Calculated properties

r2SCAN gives GeTe3Y4 (space group Cmmm) a ΔH_f of -1.52 eV/atom.